DFT results

With DD-PBE0 on HSE06 geometries, we obtain for Y on Zr's site next to Y on Zr's site in monoclinic ZrO2 (P21/c) (charge -1, spin 1/2, about C1 symmetry, nucleus: O with 2 Zr at 2.02 to 2.05 Å and 1 Y at 2.28 Å, 2.81 Å from the atom with the most spin) (remark: this charge is never the stable one) an isotropic hyperfine interaction with the oxygen-17 nucleus of -2.33 MHz, an A_dip(¹⁷O) (A∥ = A_iso + 2A_dip) of -4.11 MHz, an oxygen-17 quadrupole coupling constant (QCC) of 1.12 MHz and an integrated spin magnetization in the atom's Voronoi volume of 0.022 electrons.
With r2SCAN on HSE06 geometries, we obtain for the nitrogen–yttrium complex (NO–YHf) in monoclinic hafnium oxide (charge -1, spin 1/2, on the O site with 4 Hf at a mean 2.20 Å, about C1 symmetry, nucleus: O with 3 Hf at 2.04 to 2.15 Å, 2.79 Å from the atom with the most spin) (remark: this charge is never the stable one; in a test radical the isotropic part was over 25% off the all-electron value) an isotropic hyperfine interaction with the oxygen-17 nucleus of -10.3 MHz and an A_dip(¹⁷O) (A∥ = A_iso + 2A_dip) of -6.53 MHz.
With DFT-HSE06, we obtain for a manganese atom occupying an aluminum lattice site (MnAl) in alpha-alumina (R-3c) (charge +1, spin 3/2, about C3 symmetry, nucleus: O with 3 Al at 1.88 to 2.02 Å and 1 Mn at 1.92 Å, 1.92 Å from the atom with the most spin, mean of 3 alike) an isotropic hyperfine interaction with the oxygen-17 nucleus of 0.29 MHz, an A_dip(¹⁷O) (A∥ = A_iso + 2A_dip) of 2.67 MHz, an integrated spin magnetization in the atom's Voronoi volume of -0.013 electrons, a s-projected spin magnetization within the atom's PAW sphere of -0.001 electrons and a p-orbital spin population in the atom's PAW sphere of -0.022 electrons.
Calculations on the gallium–nitrogen complex (GaHf–NO) in ordered Hf0.5Zr0.5O2 (Pc) (polar orthorhombic phase, Hf and Zr in alternate (001) planes, charge +3, spin 1/2, on the O site with 1 Hf and 2 Zr at a mean 2.11 Å, about C1 symmetry, nucleus: O with 1 Ga at 1.88 Å, 2 Zr at 2.17 to 2.27 Å and 1 Hf at 2.25 Å, 2.83 Å from the atom with the most spin) with PBEsol on HSE06 geometries yield an isotropic hyperfine interaction with the oxygen-17 nucleus of -2.57 MHz, an A_dip(¹⁷O) (A∥ = A_iso + 2A_dip) of -2.41 MHz, an oxygen-17 quadrupole coupling constant (QCC) of -2.21 MHz and an integrated spin magnetization in the atom's Voronoi volume of 0.014 electrons.